With harmonic transition-state theory on rev-vdW-DF2, we obtain for CH3CH(CH3)OH* → CH3CH(CH3)O* + H* on Rh(111) at an hfac precoverage of 1.3 nm⁻² (1.57 nm² cell, hfac: hexafluoroacetylacetonate) (remark: this method missed its lab check on clean surfaces' barriers; the barrier may be too high, as the path starts above the reactants' lowest state; may be too fast, as any rise to the separated fragments isn't counted) a log10(k1/s⁻¹), forward step, T = 200 °C of 3.8, a log10(k1/s⁻¹), forward step, T = 300 °C of 5.5 and a log10(k1/s⁻¹), forward step, T = 400 °C of 6.7.

Calculations on the surface reaction N2(ad) → 2 N(ad) on Mo(321) with coadsorbed NH (12.6 nm⁻²) (supercell area of 1.11 nm²) with harmonic transition-state theory on r2SCAN+rVV10//rev-vdW-DF2 (remark: the same calculation in rev-vdW-DF2 missed its lab check on clean surfaces' barriers; the barrier may be too high, as the path starts above the reactants' lowest state; the layer rearranges into a higher form than its reference, and a lower one may exist; any barrier to entering the layer is left out) yield a log10(reaction probability per collision from the gas) at 300 °C, site blocking by the layer ignored of -4.8.

With r2SCAN+rVV10//rev-vdW-DF2, we obtain for Ni(CH2CHCH2)2* → Ni(CH2CHCH2)* + CH2CHCH2* on the Al/Ni-terminated NiAl(110) surface with 12.8 preadsorbed Al atoms/nm² (supercell area of 0.94 nm²) (remark: the same calculation in rev-vdW-DF2 missed its lab check on clean surfaces' barriers; the surface itself rearranges) a forward barrier Ea,fwd, referenced to the adsorbed reactant of 0.08 eV and a TS energy vs. gas-phase reactant of -1.97 eV.

Calculations on an MIM capacitor of t-phase (P42/nmc) HfO2 (100) with its Ta-terminated TaN(111) top and bottom electrodes shorted (8 cation planes thick, clamped to the polar phase's lattice, pseudocubic indices, fourfold axis in the plane along the polar phase's long axis, rock-salt TaN strained to fit the film, abrupt single-domain model, planes counted from an interface, mean of both sides) with r2SCAN+rVV10 (remark: not checked against measurements; an electrode reconstructed) yield a Fermi-level density of states of cation layer 1 of 0.265 per eV per cation, a Fermi-level density of states of cation layer 2 of 0.029 per eV per cation, a Fermi-level density of states of cation layer 3 of 0.0020 per eV per cation and a Fermi-level density of states of cation layer 4 of 0.000185 per eV per cation.

Calculations on a Ga atom (in C4H10Ga; bonded to 2 C, and to 2 O of the surface) of the adsorbed product of the step O-H* + GaEt3 → O-GaEt2* + C2H6 on hydroxylated rutile SnO2(110) (OH_t 4.7 nm⁻², OH_br 4.7 nm⁻²) (surface coverage 0.78 nm⁻²) with r2SCAN ΔSCF on r2SCAN+rVV10 geometries (remark: not checked against measurements; the product may have lower forms) yield a Ga 2p3/2 core-level binding-energy shift relative to Ga bonded to 3 C in gaseous GaEt3 of -0.71 eV, an initial-state part of the Ga 2p3/2 shift (relative to Ga bonded to 3 C in gaseous GaEt3) of 0.16 eV and a final-state (screening) part of the Ga 2p3/2 shift (relative to Ga bonded to 3 C in gaseous GaEt3) of -0.87 eV.

Calculations on the ligand transfer Cl* + Hdmae → dmae* + HCl (dmae = 2-dimethylaminoethoxide), which hands dmae to a top Ni atom (originally bonded to 5 Cl) on NiCl2(10-14) (1.44 nm² cell) with RPBE//r2SCAN+rVV10 (remark: r2SCAN+rVV10 missed its lab check on barriers; a higher saddle may lie on the way; a lower path may exist; the barrier may be largely the molecule's release from another site) yield an intrinsic barrier from the adsorbed state of 1.19 eV, an apparent activation barrier relative to the separated reactants of 1.13 eV and a reverse barrier from the adsorbed products of 0.68 eV.

Calculations on a Zr atom (in Cl3Zr; bonded to 3 Cl, and to Si of the surface) of the adsorbed product of the step Si-H* + ZrCl4 → Si-ZrCl3* + HCl on Si0.5Ge0.5(100)-(2×1) slab whose dimer atoms each carry one H (surface coverage 0.82 nm⁻²) with r2SCAN ΔSCF on r2SCAN+rVV10 geometries (remark: its lab check passed, but had no case like this; one random arrangement of the alloy; its calibration, in a metal, may not carry over; the product may have lower forms; less sure, as electrons probably drifted into a level that the hole pulls down; less sure for a transition metal in a compound) yield an EB(Zr 3d5/2) (adsorbate-free surface E_vac = 0, calibrated to one experimental line) of 186.19 eV.

Calculations on SiH3N(CH3)2* dissociation to SiH2N(CH3)2* and H* on the Ni/Si-terminated NiSi(111) surface at a preadsorbed N(CH3)2 coverage of 3.5 nm⁻² (supercell area of 1.16 nm²) with r2SCAN+rVV10//rev-vdW-DF2 (remark: the same calculation in rev-vdW-DF2 missed its lab check on clean surfaces' barriers; an adsorbed state may be short-lived; the barrier may be far too high, as the path may not begin at the reactant's lowest pose; getting through the layer probably has a higher barrier) yield a forward barrier Ea,fwd, referenced to the adsorbed reactant of 0.22 eV.

With r2SCAN+rVV10//rev-vdW-DF2, we obtain for RuCl2(CO)3 adsorbed on Ru/Si-terminated CsCl-type RuSi(110) precovered with 16.5 Ru per nm² (supercell area of 0.97 nm²) (remark: the same calculation in rev-vdW-DF2 missed its lab check on clean surfaces; the program warned about an electronic state; an adsorbed state may be short-lived; it may split as it lands) an E_ads (negative if bound) of -6.80 eV and a weakening of adsorption relative to the clean surface (positive if weaker) of -3.43 eV.

With LC-ωPBE-D3(BJ)/SMD//B3LYP-D4, we obtain for H2O2/NH3 oxidation of the Ge-Ge bond in GeH(GeH3)2-GeH3, a cluster model of germanium, in water (one-step oxidation mechanism, with 3 additional explicit waters, etchant as a preformed complex at 1 M) (remark: this method missed its lab check; the change with temperature is unreliable; ωB97M-V's barriers for Ge and SiGe are far above those from measured etch rates) a log₁₀(k_TST/s⁻¹) per bond (80 °C, [preassociated etchant] = 1 M) of -13.8.

With r2SCAN+rVV10, we obtain for the band of the torsion of OH bonded to Hf (the lower in wavenumber of 2 such; one mode per cell) at the reacting site before the step O-Hf(C5H5)(OH)2* + H2O → O-Hf(OH)3* + CpH (earlier: HfCp(NMe2)3 binds at O-H and loses NMe2 as HNMe2, then H2O replaces the grafted group's NMe2 with OH, releasing HNMe2 (twice)) on α-cristobalite SiO2(101) with 4.9 single silanols per nm² (1.6 nm² cell) (remark: such values missed their lab check in r2SCAN+rVV10; less sure, as it couples to atoms that were held) a harmonic frequency of 471 cm^-1 and a harmonic freq. (deuterated, H → D) of 351 cm^-1.

Calculations on a pair made of B on the Mg site and Ti on the Mg site (B_Mg–Ti_Mg) in B1 magnesium monoxide (charge +2, spin 1/2, about C1 symmetry, nucleus: Ti with 6 O at 1.97 to 2.15 Å, part of the defect and with the most spin) with r2SCAN on HSE06 geometries (remark: transition-metal guests' couplings missed their lab check; much of the isotropic part may be the PAW potential's error; the orbital term is left out, and may be large; in a test radical the isotropic part was over 25% off the all-electron value) yield an isotropic hyperfine parameter a for ⁴⁷Ti of 27.2 MHz.

Calculations on a Zn atom (bonded to 6 O; 2.72 Å from the defect) at interstitial H (charge +1; as a hydroxyl; nearest metals Zn at 2.5 Å, In at 2.6 Å, Zn at 2.7 Å, Ga at 2.9 Å and Zn at 2.9 Å) in amorphous InGaZnO_x (In/Ga/Zn molar ratio 2/1/1) with HSE06 on r2SCAN geometries (remark: such values missed their lab check; a learned potential made the glass; includes a lasting rearrangement of the glass) yield a ⁶⁷Zn NMR quadrupolar coupling parameter C_Q of -10.5 MHz.

With optB88-vdW//rev-vdW-DF2, we obtain for SiI2N(CH3)2 adsorbed on Mo/Si-terminated tetragonal MoSi2(110) (remark: the same calculation in rev-vdW-DF2 missed its lab check; an adsorbate has partly split; some starts fell apart, so it may be short-lived) a formation energy with gas-phase CH4, NH3, SiH4, HI and H2 molecules as reference of -2.86 eV.

With r²SCAN, we obtain for an O atom (bonded to 1 In and 3 Zn; 2.53 Å from the defect) at an O vacancy (charge 0; the missing O was bonded to 2 In and 2 Zn; nearest metals Zn at 1.4 Å, In at 1.8 Å, Zn at 1.9 Å, In at 2.5 Å and In at 3.5 Å) in amorphous InGaZnO_x (In/Ga/Zn molar ratio 2/1/3) (remark: not checked against measurements; a learned potential made the glass; with the core hole its sign may differ) an initial-state O 1s core-level shift (CLS) from the mean O binding energy in the defect-free film of 0.29 eV and an initial-state contribution to the O 1s binding energy shift, referenced to the same atom with no defect present of -0.21 eV.

Calculations on vacancy-mediated migration of Sc in niobium disilicide (P6_222) (on the Nb sublattice, in a pair with one Nb vacancy) with r²SCAN (remark: this method missed its lab check; an upper bound) yield a diffusion activation energy at constant vacancy concentration of 4.61 eV.

With LAK on r2SCAN geometries, we obtain for an O atom (bonded to 1 Ga and 3 Zn; 2.74 Å from the defect) at interstitial H (charge -1; as H on metal; nearest metals Zn at 1.6 Å, Zn at 1.7 Å, Zn at 2.0 Å, Zn at 2.7 Å and Zn at 3.4 Å) in amorphous Ga-Zn-O with Ga:Zn = 1:2 (remark: such values missed their lab check; a learned potential made the glass; usually not the lowest form at this charge) a C_Q(¹⁷O) of -2.86 MHz.

With r²SCAN, we obtain for Ga migration by the vacancy mechanism in Ti3SiC2 (P63/mmc) (on Si's site, paired with a vacancy of Si) (remark: not checked against measurements) an impurity–vacancy binding energy (positive if attractive) of -0.02 eV.

Calculations on the recoil ejection of Zn from the surface of bare zinc-blende ZnS(110) (Zn atom 0.56 Å below the topmost atom, with 3 Zn-S bonds to the surface, 7.413 eV recoil along the outward surface normal, 1.22 nm² cell, 0 K, single trajectory) with r2SCAN molecular dynamics yield a perpendicular kinetic energy E⊥ of Zn at 125.52 fs of 0.40 eV and a perpendicular kinetic energy E⊥ of Zn at 180.72 fs of 0.24 eV.

Calculations on a Ga atom (neighbours O at 1.84, 1.85 and 1.89 Å; nearest metal Zn at 2.90 Å; 1.97 Å from the defect) with the most spin in its sphere at an O vacancy holding one H (charge 0; as H on metal; the missing O was bonded to 1 In, 1 Ga and 2 Zn; nearest metals Ga at 2.0 Å, Zn at 2.2 Å, In at 2.3 Å, Zn at 2.4 Å and In at 3.5 Å) in InGaZnO4 in the amorphous phase with r²SCAN (remark: a learned potential made the glass; it may ionize in a larger cell; this form is never the stable one in HSE06) yield a site-projected s spin magnetisation (PAW sphere) of 0.164 electrons, an α minus β p-electron population in the atom's PAW sphere of 0.115 electrons and a d spin density integrated over the atom's PAW sphere of 0.000 electrons.

Calculations on the reaction Al(C2H5)(Cp)* → Al(C2H5)* + (Cp)* on Al-terminated Ni2Al3(10-11) with r2SCAN+rVV10//rev-vdW-DF2 (remark: the same calculation in rev-vdW-DF2 missed its lab check; an adsorbate's ring lies on the surface, and has nearly left its metal; the saddle has no imaginary mode on a rigid slab) yield a forward barrier Ea,fwd, referenced to the adsorbed reactant of 0.06 eV.

With r²SCAN, we obtain for a pair made of Mg on the In site and a P-on-In antisite (Mg_In–P_In) in zinc-blende indium monophosphide (charge 0, C1 symmetry, local vibrational mode: the 9th highest of 12 found about its light atoms, in a phonon gap) (remark: its lab check passed, but had no case like this; further local modes may be missing) a harmonic vibrational frequency of 207 cm^-1 and an ω_harm (²⁶Mg substituted for ²⁴Mg at the defect Mg) of 205 cm^-1.

With ωB97M-V/SMD//B3LYP-D4 with no outer waters, we obtain for the aqueous [PdI(H2O)3]⁺ ion (square planar, spin multiplicity 1) a highest occupied orbital eigenvalue εH of -9.239 eV, a LUMO level (possibly a diffuse orbital) of -1.345 eV, a continuum solvation energy of -335.0 kJ mol⁻¹ and a total dipole moment (COM origin) of 14.09 D.

Calculations on a pair made of Mg on the Al site and Mg on the Al site (Mg_Al–Mg_Al) in theta-aluminum(III) oxide (C2/m) (ground-state structure at each charge state q) with HSEsol (remark: the supercell may bias an open shell's anisotropy; not checked against measurements) yield a minimum principal component of the elastic dipole tensor for q = 0 (positive = expansive) of 10.9 eV, a middle principal value of the elastic dipole tensor Pij at q = 0 (positive = expands the crystal) of 15.1 eV and a largest eigenvalue of the defect force-dipole tensor at charge 0 (positive when the defect expands the lattice) of 20.0 eV.

With r2SCAN+rVV10//rev-vdW-DF2, we obtain for the AlH3* + CuI* → AlH3I* + Cu* reaction on η2-phase CuAl(001) (Al/Cu-terminated, b < c < a) (remark: this method puts whole depositions too far uphill) a ΔrE for separately adsorbed species of 0.39 eV.

With r2SCAN on r2SCAN+rVV10 geometries, we obtain for one N2 molecule in La2Si2O7 glass (at one cell's bottleneck, in a ring of 4 La, 1 Si and 5 O atoms, centred 0.95 Å from the nearest atom of the undisturbed glass, closest contact N to O 2.40 Å) (remark: not checked against measurements; a learned potential made the glass; bonds of the glass change; a lower path may be missing) a permeation barrier (highest point on the lowest-barrier path through the glass, relative to the free gas) of 2.70 eV and a diffusion energy barrier ΔE_diff (top of the easiest pathway through the glass, with the lowest-energy site as zero) of 1.86 eV.

With PBEsol, we obtain for H interstitial at the 60° 1/2⟨110⟩ dislocation in gold (Fm-3m) (dislocation with b = 1/2⟨110⟩ lying along ⟨110⟩ in the (111) slip plane, defect–image distance 8.7 Å along the line) a shortest interatomic distance to H at the core of 1.82 Å, a net charge of H at the dislocation core from Löwdin population analysis of -0.21 e, a distance from the dislocation core center to the most stable site of 6.0 Å and an excess Voronoi cell volume at its preferred segregation site in the solute-free core of 2.3 %.

Calculations on the gas-phase reaction of InF3 with (CH3)2NNH2 to form In(CH3N(CH3)NH)F2 by proton transfer and HF elimination with PW6B95-D3(BJ)//ωB97X-D3(BJ) yield an enthalpy of reaction at 298 K of 5.5 kJ mol⁻¹.

With r²SCAN, we obtain for a Ga dangling-bond centre with two As and one O neighbours near the interface of Al2O3 and cation-terminated In0.5Ga0.5As(001) (0.5 Å into the In0.5Ga0.5As from interface 1, the upper cation-terminated (001) face of In0.5Ga0.5As against Al2O3, total charge 0, reaction: among the atoms of Ga• + NH3, a step that breaks N-H and forms Ga-H and Al-O) (remark: one path at one site in one model; a more direct path may be much lower; the products have a lower arrangement; only H's modes are counted, with one too many at the saddle; not checked against measurements) a ΔE_ZPE‡ (forward, H) of -0.203 eV, a zero-point energy correction to the forward activation energy, with deuterium of -0.143 eV, a ΔZPE of the reverse barrier with hydrogen of -0.059 eV, a zero-point contribution to the barrier of the back reaction with deuterium of -0.041 eV, a reaction-energy shift from zero-point motion for ¹H of -0.144 eV and a ΔZPE of reaction for D of -0.102 eV.

Calculations on a bilayer of MoSiGeN4 (N-Ge-N-Mo-N-Si-N from the bottom) on MoSiGeN4 (N-Si-N-Mo-N-Ge-N from the bottom) in AbBcBbA BcCaCcB stacking (sites lettered from the bottom, anions in capitals) with rev-vdW-DF2 with spin-orbit coupling (remark: not checked against measurements) yield a zone-center VBM energy with the top-side vacuum level set to zero of -5.251 eV, a layer-resolved VBM weight (layer 1, numbered bottom to top) of 67 %, a layer-resolved VBM weight (layer 2, numbered bottom to top) of 33 %, a K-point conduction-band minimum (CBM) measured from the upper-surface vacuum level of -4.065 eV, a layer-projected weight of the conduction band minimum (CBM) on layer 1 from the bottom of 0.00 % and a layer-projected weight of the conduction band minimum (CBM) on layer 2 from the bottom of 100 %.

With r2SCAN ΔSCF on r2SCAN+rVV10 geometries, we obtain for a surface Hf atom (bonded to 5 O, F and H; 3.4 Å below the adsorbate-free surface's top heavy atom) beside intact adsorbed SiHMe3 on a-HfO2 with F coverage of 6.7 nm⁻² (surface coverage 0.84 nm⁻²) (remark: its lab check passed, but had no case like this; one small patch, and a learned potential made the glass; the surface is metastable, as it has a lower form; less sure for a transition metal in a compound) a Hf 4f7/2 binding energy shift relative to the substrate peak of 0.62 eV, an initial-state component of the Hf 4f7/2 binding energy shift with respect to the substrate line of 0.58 eV and a core-hole screening contribution to the Hf 4f7/2 BE shift relative to the substrate signal of 0.04 eV.

Calculations on He interstitial migration in zirconium(III) nitride (Fm-3m) (at 1 bar He, assuming a dilute solution and no compound formation) with PBEsol + harmonic transition-state theory on rescaled r2SCAN geometries and vibrations (remark: not checked against measurements) yield a base-10 logarithm of the permeability in atoms per meter per second at 100 °C of -52.6, a base-10 logarithm of the permeability in atoms per meter per second at 400 °C of -22.0 and a base-10 logarithm of the permeability in atoms per meter per second at 800 °C of -7.8.